{"formula": "VTa3Nb2C3", "sg": "P3m1", "xc": "LDA", "volume [Å³/atom]": 12.9}
{"formula": "CaRu2Al3", "sg": "P4/mmm", "xc": "r²SCAN", "volume [Å³/atom]": 16.4}
{"formula": "Zn4SSeTe2", "sg": "P3m1", "xc": "LDA", "volume [Å³/atom]": 23.3}
{"formula": "TaNbV10", "sg": "C2/m", "xc": "HSE06", "volume [Å³/atom]": 13.9}
{"formula": "Sr2Ru2NiIrAs4", "sg": "C222", "xc": "PBEsol", "volume [Å³/atom]": 19.1}
{"formula": "Y3ScS8", "sg": "P1", "xc": "r²SCAN", "volume [Å³/atom]": 22.2}
{"formula": "TiNiSi4", "sg": "C2/m", "xc": "HSEsol+SOC", "volume [Å³/atom]": 14.2}
{"formula": "Y4InZn", "sg": "P4/mmm", "xc": "SevenNet-0 (machine-learned potential)", "volume [Å³/atom]": 27.7}